First-principles data

amorphous In-Ga oxide (In:Ga = 3:1), O atom (bonded to 4 In at 2.04 to 2.32 Å), defect-free, quenched sample 8; LAK on r2SCAN geometries (remark: such values missed their lab check; a learned potential made the glass); oxygen-17 quadrupolar coupling C_Q: -3.11 MHz
GeS$_2$ in non-crystalline form, one triplet O2 molecule, saddle-point configuration at one amorphous cell's bottleneck, nearest atom 2.42 Å from the bottleneck center in the gas-free matrix, minimum penetrant–matrix distance O–S 2.88 Å; r2SCAN+rVV10 (remark: a learned potential made the glass; the search can miss sites where the gas takes an electron or reacts; one of the path's saddles is unconfirmed, so the barrier may be too low); overall charge on the molecule by Bader partitioning: -0.07 e; fraction of the free-molecule spin retained on the molecule: 0.97; intramolecular bond length: 1.225 Å; maximum atomic displacement of the glass: 0.57 Å; ΔE$_{strain}$ of the amorphous host: 0.25 eV